compound & space group & case & functional & volume [Å³/atom] \\
\hline
Li$_{3}$Ga & No. 225 & at p = 3 GPa & PET-OMAD-S (machine-learned potential) & 14 \\
ZrSnO4 & Pc & - & r²SCAN & 12 \\
MgWS$_{4}$ & No. 13 & ε$_{biax}$ = -1.5% in the (100) plane & BLYP & 22 \\
Ta$_{2}$Si & No. 140 & ε$_{biax}$ = -2.4% in the (110) plane & r²SCAN & 16 \\
CaAuLi & No. 44 & at p = 3 GPa & BEEF-vdW & 21 \\
ordered Sr$_{1.5}$Ca$_{0.5}$Ga & No. 123 & - & WC & 34 \\
TiRu$_{2}$RhAl$_{2}$ & No. 65 & - & PET-OMat-S (machine-learned potential) & 14 \\
PbZn$_{4}$SSe$_{4}$ & No. 119 & - & HSE & 25 \\
Sr$_{2}$PtZnN & No. 123 & - & WC & 21 \\
Sc$_{2}$LaNi & No. 99 & - & r²SCAN & 24 \\
Ti5MoSi2 & P-4m2 & - & r2SCAN+SOC & 15 \\
GeTe2 & Pbcn & - & HISS & 31 \\